compound & case & theory & remark & quadrupole coupling C_Q of ²H [MHz] & field-gradient asymmetry η \\
\hline
amorphous GaZnO_x (Ga/Zn = 5/1) & H atom (neighbours Zn at 1.68 Å (which has 4 O), Ga at 1.73 Å (5 O); nearest O at 2.53 and 2.54 Å) at interstitial H (charge -1; as H on metal; nearest metals Zn at 1.7 Å, Ga at 1.7 Å, Zn at 2.8 Å, Ga at 3.1 Å and Ga at 3.1 Å) & HSE06 on r2SCAN geometries & such values missed their lab check, which had only other elements; a learned potential made the glass; usually not the lowest form at this charge; the sign means little, as η is near 1 & 0.047 & 0.91 \\
amorphous GaZnO_x (Ga/Zn = 1/1) & H atom (of a hydroxyl; nearest O at 0.983 and 2.01 Å; its O has Zn at 2.04 Å (which has 4 O), Zn at 2.08 Å (4 O), Zn at 2.15 Å (4 O)) at interstitial H (charge +1; as a hydroxyl; nearest metals Zn at 2.4 Å, Zn at 2.5 Å, Zn at 2.5 Å, Ga at 3.0 Å and Zn at 3.0 Å) & HSE06 on r2SCAN geometries & such values missed their lab check, which had only other elements; a learned potential made the glass & 0.248 & 0.01 \\